First-principles data

KLi2Sb, thin (010)-oriented layer, around 14 Å in thickness, indices relative to the ordered structure's axes by r2SCAN meta-GGA → E_vac − E_CBM 1.7 eV
Pb4SSe4Sn (R3m, rhombohedral), (11-20) facet, t_film = 4.3 Å by TASK → E_vac − E_CBM 2.4 eV
Ge2O3, 2D sheet by r2SCAN meta-GGA → E_vac − E_CBM 1.9 eV
HgS3Zn2 (Fdd2, orthorhombic), (010) facet, t_film = 17.6 Å by DFT (PBEsol) → E_vac − E_CBM 4.5 eV
PbSnTe2, thin (11-20)-oriented layer, ≈9-Å-thick layer, film plane {110} in the underlying cubic frame, outermost Te exchanged for S by r2SCAN meta-GGA → E_vac − E_CBM 3.6 eV
GaIn5S3Se3 (Cm, monoclinic), 2D sheet, 1 monolayer by r2SCAN+D3(BJ)-ATM → E_vac − E_CBM 4.3 eV
ordered PbSnS1.5Te0.5 (P-1, triclinic), (100) facet, t_film = 13.8 Å by r2SCAN meta-GGA (remark: doubtful: the cells may differ in a second way, such as a distortion that only some of them made, so their differences needn't come from the stated change) → E_vac − E_CBM 4.1 eV
CrISe (P21/m, monoclinic), 2D sheet, N = 2 layers by r2SCAN+rVV10 → E_vac − E_CBM 4.5 eV
ordered Hg0.2Zn0.8Se0.2Te0.8 (R3m, rhombohedral), (11-20) facet, t_film = 6.4 Å by WC → E_vac − E_CBM 3.6 eV
cubic magnesium dioxide, (110) facet, t_film = 3.4 Å by HISS → E_vac − E_CBM 1.8 eV
calcium metatantalate (C2/m, monoclinic), (010) facet, t_film = 3.8 Å by r2SCAN+D3(BJ)-ATM → E_vac − E_CBM 3.6 eV
HgNaPS4 (I-4, tetragonal), (100) facet, t_film = 15.9 Å by HSE06 hybrid DFT (remark: doubtful: the cells may differ in a second way, such as a distortion that only some of them made, so their differences needn't come from the stated change) → E_vac − E_CBM 2.9 eV
Cs2F4H2Si (C2/m, monoclinic), (010) facet, t_film = 8.8 Å by r2SCAN meta-GGA → E_vac − E_CBM 1.3 eV
CdPb3SeTe3 (Amm2, orthorhombic), (010) facet, t_film = 13.2 Å by HSE06 hybrid DFT (remark: doubtful: the cell's symmetry or starting geometry may have kept it from a lower structure) → E_vac − E_CBM 4.3 eV
potassium zirconium fluoride (C2/c, monoclinic), (110) facet, t_film = 11.3 Å by HISS → E_vac − E_CBM 0.5 eV
AgCs2I6La, thin (10-10)-oriented layer, t ≈ 7 Å, outermost I atoms replaced with Br by PBEsol+D3(BJ) → E_vac − E_CBM 2.4 eV